Simulation summary

Compound, Symmetry, Case, Method, Remark, Result
MgHg₂Te₃, Cmc2₁, -, TM, doubtful: it includes the strain energy of another functional's geometry, ΔHf -0.31 eV atom⁻¹
HfTiAg2, P4mm, "Mo substituting for Hf, 1 in 8", SOGGA, -, ΔE_sub 1.39 eV
Co2PdAl3, P4/mmm, -, DFT-r2SCAN, -, mean density of states in a window of roughly ±0.4 eV centred on EF 0.375 states/eV per atom
CaGaI3, C2/m, "(110) surface, 19.4 Å film", HSEsol, -, calculated minimum direct band gap 3.704 eV
V2ZnN, P63/mmc, -, AM05, -, mean density of states in a window of roughly ±0.2 eV centred on EF 0.681 states/eV per atom
TiNbWN₃, P-6, "neutral Ti-site vacancy, relative to the pure elements, supercell of 36 atoms", PET-MAD-S 1.6 (machine-learned potential), -, formation enthalpy 3.72 eV
Ta₅Sb₄, I4/m, -, DFT-HSE06, doubtful: it includes the strain energy of another functional's geometry, ΔHf -0.28 eV atom⁻¹
Ti₇Bi, I4/mmm, "Ti-site Nb (next to 4 Bi and 8 Ti), on 1 of 28 sublattice sites", DFT-HSE06, -, mean density of states in a window of roughly ±0.4 eV centred on EF 0.779 states/eV per atom
BaCaMg₂P₂H₂, Imma, -, DFT-HSE06, -, ΔHf -0.86 eV atom⁻¹
In8Al15GeAs20Sb4, P3m1, -, DFT-PBEsol, "doubtful: the moment doesn't fit the electron count, so bands are partly filled on this k-mesh", maximum local spin moment 0.108 μ_B
Y₃Rh₉Sn₃Si₂, P-62m, "neutral Si-site vacancy, relative to the pure elements, supercell of 34 atoms", DFT-HSE06, doubtful: it includes the strain energy of another functional's geometry, formation enthalpy 3.64 eV
Mg₄In₂AsPN₈, Pm, -, PET-OMat-S (machine-learned potential), -, bulk modulus 133 GPa
H2Cd2O3, P-3m1, "sheet, 1 layer", HSE06+D3, -, electron affinity (EA) 2.21 eV
(111)-oriented Cs₂NpBr₆ surface, Fm-3m, d_slab = 12.7 Å, DFT-r2SCAN, doubtful, work function 5.30 eV
TlCr₅S₈, C2/m, -, DFT-PBEsol, not the ground state; doubtful: it relaxed to a cell whose proportions differ from the given one's by over 8%, calculated gap between the highest occupied and lowest unoccupied levels 0.000 eV
HgZnTe2, I-42d, "(110) surface, 8.9 Å film", HSE12s, -, calculated band-gap energy 1.92 eV